DFT results

formula	case	functional	remark	result
2H-MoS2 (space group P63/mmc) with P replacing 2.08% of the S atoms (7.7×10²⁰ cm⁻³)	bulk layered structure, periodically repeated neutral impurities, r2SCAN+rVV10 lattice of the pure host, spin-orbit coupling not included	HSE06 on r2SCAN+rVV10 geometries	not checked against measurements	hole Fermi energy Ev − EF of the undoped host at equal hole density in the rigid-band approximation 0.408 eV; Fermi-level density of states N(EF) for the same number of holes in rigid host bands 3.2e+21 per eV per cm³
formation of HBr and Si(NH2)(SiH3)3 from NH3 and SiBr(SiH3)3 in aqueous solution	un-ionized molecules at 1 M in pure water, without explicit solvation	r2SCAN-D4/SMD//B3LYP-D4	checked against only a few measurements	ΔG of reaction (25 °C) 61.6 kJ mol⁻¹
bare W(110)	Si atom (in C2H6Si; bonded to 2 C, and to 3 W of the surface) of the adsorbed product of the step SiMe3* → SiMe2* + Me* (earlier: SiMe3(NMe2) dissociates at its bond to NMe2), coverage 0.88 per nm²	RPBE ΔSCF on r2SCAN+rVV10 geometries	not checked against measurements; the product may have lower forms	core-level Si 2p3/2 binding-energy shift (relative to Si bonded to N and 3 C in gaseous SiMe3(NMe2), after adding the adsorbate-free surface's work function) -1.70 eV
otherwise clean Si(001)-(2×1) with rebonded SB step edges	reaction Cl* + H* → HCl(g) (recombinative desorption) at the two atoms of the upper terrace's last dimer (Si-Cl and Si-H), slab model with a 4.73 nm² lateral cell	rev-vdW-DF2//r2SCAN+rVV10	r2SCAN+rVV10 missed its lab check on barriers; a lower path may exist; no saddle was found; other bonds change too; the steps were kept buckled, though a level form with spins is lower in some methods	barrier height 2.56 eV; overall activation energy, largest rise from any state to a later one, with desorption included 2.56 eV
amorphous phase of In-Ga-Zn-O with 4:2:3 cation stoichiometry	In atom (bonded to 6 O at 2.10 to 2.36 Å), melt-quench model no. 4, without defects	LAK on r2SCAN geometries	such values missed their lab check, which had only other elements; a learned potential made the glass	¹¹⁵In NMR quadrupolar coupling parameter C_Q 210 MHz
amorphous indium gallium oxide with an atomic In:Ga ratio of 3:1	In atom (bonded to 6 O; 3.95 Å from the defect) at an O vacancy (charge +2; the missing O was bonded to 2 In and 1 Ga; nearest metals In at 2.1 Å, Ga at 2.4 Å, In at 2.8 Å, In at 3.1 Å and In at 3.5 Å)	DFT-r2SCAN	such values missed their lab check, which had only other elements; a learned potential made the glass; includes a lasting rearrangement of the glass; the sign means little, as η is near 1	¹¹⁵In NMR quadrupolar coupling parameter C_Q -157 MHz; EFG tensor asymmetry 0.91
aqueous-phase ligand exchange between [RuO(HO2)(O2)(OH)(H2O)] and H2O2 yielding [RuO(HO2)2(O2)(H2O)] + H2O	ligand, in any protonation state: peroxide	LC-ωPBE-D3(BJ)/SMD//B3LYP-D4 with no outer waters	not checked against measurements, and ωB97M-V/SMD's mean absolute error on binding constants is 8.1 log units; a ligand is largely a radical, so the oxidation state is only formal	logarithmic equilibrium constant log K at 25 °C 0.6
tetragonal (P42/nmc) ZrO2 doped with Y on 6.25% of the cation sites, with compensating vacancies on 1.56% and uncompensated vacancies on 1.56% of the O sites	no applied stress, one SQS realization with cell contents Zr30Y2O62	r2SCAN+rVV10	this method missed its lab check	energy above the polar orthorhombic phase (Pca2_1) -9.7 meV per formula unit